{"compound": "clean Si(111)-2×2 with adatoms", "system": "band of the antisymmetric P-H stretch of PH2 bonded to Si (one mode per cell) at the reacting site after the step PH3(g) → PH2* + H* (at an adatom and the nearest rest atom (bare Si and bare Si)), cell covering 1.5 square nanometres", "method": "rev-vdW-DF2", "remark": "not checked against measurements; the product may have lower forms", "IR band intensity per simulation cell (electric field along the surface normal) [km/mol]": 0.0}
{"compound": "β-Si3N4(0001) with NH2 and NH coverages of 6.0 and 6.0 nm⁻²", "system": "band of the antisymmetric Si-N stretch of NH bonded to two Si (one mode per cell) at the reacting site before the step N-H* + MoCl5 → N-MoCl4* + HCl, cell covering 1.5 square nanometres", "method": "GGA-PBEsol", "remark": "not checked against measurements; less sure, as it couples to atoms that were held; rough, from few k-points", "infrared intensity per cell, sum of the two in-plane polarizations [km/mol]": 520}
{"compound": "amorphous SiO2 with 4.1 OH/nm²", "system": "band of the symmetric Si-Cl stretch of Cl bonded to Si (mixed with the skeletal bend at Si bonded to C, two Cl and O; one mode per cell) at the reacting site after the step O-H* + Si(nPr)Cl3 → O-Si(nPr)Cl2* + HCl, cell covering 1.5 square nanometres", "method": "GGA-PBEsol", "remark": "not checked against measurements; one small patch, and a learned potential made the glass; the product may have lower forms; less sure, as it couples to atoms that were held; rough, from few k-points", "infrared intensity per cell, sum of the two in-plane polarizations [km/mol]": 160}
{"compound": "clean (-111) facet of m-HfO2", "system": "band of the C-H stretch of CH3 bonded to N (mixed with the symmetric C-H stretch of CH3 bonded to Si; the 2nd highest in wavenumber of 3 such; one mode per cell) at the reacting site after the step SiMe3(NMe2) → SiMe3* + NMe2*, cell covering 1.3 square nanometres", "method": "GGA-PBEsol", "remark": "not checked against measurements; the product may have lower forms", "IR band intensity per simulation cell (electric field along the surface normal) [km/mol]": 8.7}
{"compound": "bare AlN(10-10)", "system": "band of the symmetric N-C stretch of CH3 bonded to N (mixed with the rock of CH3 bonded to N; one mode per cell) at the reacting site after the step SiMe3(NMe2) → SiMe3* + NMe2*, 0.9 nm² cell", "method": "rev-vdW-DF2", "remark": "not checked against measurements; the product may have lower forms", "IR band intensity per simulation cell (electric field along the surface normal) [km/mol]": 14}
{"compound": "hydroxylated α-Al2O3(0001) (15.3 bridging OH/nm²)", "system": "band of the O-H stretch of weakly hydrogen-bonded OH bonded to two Al and Mo (one mode per cell) at the reacting site after the step O-H* + O-MoF5* → (O)2MoF4* + HF (earlier: MoF6 binds at O-H and loses F as HF), cell covering 1.4 square nanometres", "method": "r2SCAN+rVV10", "remark": "not checked against measurements; the product may have lower forms", "IR band intensity per simulation cell (electric field along the surface normal) [km/mol]": 1.5}
{"compound": "clean (0001) surface of ruthenium", "system": "band of the twist of CH2 bonded to C and three Ru (mixed with the wag of CH2 bonded to C and three Ru; one mode per cell) at the reacting site before the step Et* + H* → C2H6 (earlier: C2H6 dissociates at a bond to H), cell covering 1.0 square nanometres", "method": "rev-vdW-DF2", "remark": "not checked against measurements", "IR band intensity per simulation cell (electric field along the surface normal) [km/mol]": 0.5}
{"compound": "Si0.5Ge0.5(100)-(2×1):H (one H bonded to each dimer atom)", "system": "band of the antisymmetric deformation of CH3 bonded to Si (6 modes per cell) at the reacting site after the step Si-H* + SiMe3(NMe2) → Si-SiMe3* + HNMe2, cell covering 1.2 square nanometres", "method": "GGA-PBEsol", "remark": "not checked against measurements; one random arrangement of the alloy; the product may have lower forms; rough, from few k-points", "infrared intensity per cell, sum of the two in-plane polarizations [km/mol]": 35}
{"compound": "4H-SiC(11-20) slab with H atoms on the remaining surface sites", "system": "band of the bend of SiH bonded to three C (the highest in wavenumber of 3 such; one mode per cell) at the reacting site after the step SiH4(g) → SiH3* + H* (at two bonded surface atoms (bare Si and bare C)), cell covering 1.1 square nanometres", "method": "GGA-PBEsol", "remark": "not checked against measurements; the product may have lower forms; rough, from few k-points", "infrared intensity per cell, sum of the two in-plane polarizations [km/mol]": 43}
{"compound": "H-passivated Ge(100)-2×1 surface made up of H–Ge–Ge–H dimers", "system": "band of the antisymmetric C-H stretch of CH3 bonded to C (6 modes per cell) at the reacting site after the step Ge-H* + Hf(NEtMe)4 → Ge-Hf(NEtMe)3* + HNEtMe, cell covering 1.3 square nanometres", "method": "r2SCAN+rVV10", "remark": "not checked against measurements; this method's intensities are noisy on Si and Ge, and weak ones by twofold or more; the product may have lower forms", "IR band intensity per simulation cell (electric field along the surface normal) [km/mol]": 46}